{"compound": "In₂CrTeO₈(010) slab", "space_group": "Cmmm", "system": "6.9 Å film", "method": "PBEsol+DMFT", "largest screened d-shell local moment in the paramagnetic phase [μB]": 2.007, "highest instantaneous on-site magnetic moment of the d electrons [μB]": 2.345}
{"compound": "Au₂GeSb", "space_group": "Pmmn", "method": "DFT (r2SCAN)", "formation energy per atom [eV per atom]": 0.1}
{"compound": "Hf₃ZrS₆Se₂", "space_group": "Pm", "system": "neutral Se vacancy (next to 1 Hf and 2 Zr), 24-atom cell", "method": "r2SCAN+D3(BJ)", "remark": "doubtful: the moment doesn't fit the electron count, so bands are partly filled on this k-mesh", "calculated largest gap near EF [eV]": 0.412, "calculated energy of the lowest unoccupied state relative to the highest occupied state [eV]": 0.000}
{"compound": "Hf4VC5", "system": "(001) film, about 11 Å thick ({100} on the underlying cubic axes), with Si for the outermost C", "method": "DFT (r2SCAN)", "WF [eV]": 4.3}
{"compound": "GaAl₂P₃", "space_group": "P3m1", "system": "neutral Ga vacancy (site 2 of 2), 48-atom cell", "method": "PBEsol+SOC", "remark": "doubtful: the moment doesn't fit the electron count, so bands are partly filled on this k-mesh", "cell spin magnetic moment [μB]": 1.224, "largest local magnetic moment (spin contribution) [μB]": 0.235, "magnitude of the largest atomic orbital magnetic moment [μB]": 0.000}
{"compound": "Co₂NiCu₂", "space_group": "I4mm", "method": "DFT (r2SCAN)", "magnetization M [μ_B/atom]": 0.8}
{"compound": "IrNi5", "space_group": "P-62m", "method": "DFT (LDA)", "N(E) within ~0.2 eV of EF [states/eV per atom]": 1.675, "spin polarization P close to the Fermi level [%]": -49.95, "largest local magnetic moment (spin contribution) [μB]": 0.691}
{"compound": "Mg₂Cd₃SeTe₄", "space_group": "R3m", "method": "MACE-MPA-0 (machine-learned potential)", "bulk modulus [GPa]": 35}